DFT results

Task: estimate the r²SCAN + SOC result for MgInAlO4 (P4_122).
Answer: SOC-corrected r2SCAN band gap 3.13 eV

Task: estimate the r2SCAN result for Rb2Hg2IrO6 (P-1).
Answer: energy above hull (E_hull) 37 meV per atom, cohesion energy 3.33 eV/atom, ρ_calc 7.24 g/cm³ and formation energy with SOC -0.918 eV/atom

Task: estimate the r2SCAN result for BaCaCuGe2Si (Fmmm).
Answer: enthalpy of formation -0.56 eV/atom

Task: estimate the r2SCAN result for CsK2TaO4 (I-42m).
Answer: calculated minimum direct band gap 4.43 eV and calculated SOC-corrected band gap 4.42 eV

Task: estimate the r²SCAN+rVV10 result for Cs2Ag2PdBr6 (C2/m).
Answer: avg. Bader vol. (Cs) 38.0 Å³, avg. Bader vol. (Ag) 21.4 Å³, avg. Bader vol. (Pd) 20.7 Å³ and avg. Bader vol. (Br) 35.0 Å³

Task: estimate the r2SCAN result for Pd4Cu3Ag2 (C2/m).
Answer: ωp 5.57 eV, Fermi velocity vF (rms) 6.13 ×10⁵ m/s, ρλ 11.7 ×10⁻¹⁶ Ω m², ωp,min 5.26 eV, plasma frequency along the direction where it is highest 6.04 eV and ρ × λ (best axis) 10.8 ×10⁻¹⁶ Ω m²

Task: estimate the r2SCAN result for CaMg15 (P-6m2).
Answer: real relative permittivity (n² − k²) at 633 nm -26 and imaginary permittivity ε″ at 633 nm 7.9

Task: estimate the r2SCAN result for Sc5Zr4 (I4/mmm).
Answer: shear modulus 28.9 GPa, elastic modulus (E) 75.3 GPa, Poisson's ratio ν 0.30, ρ_calc 4.54 g/cm³, incompressibility K 64.0 GPa and universal anisotropy 1.1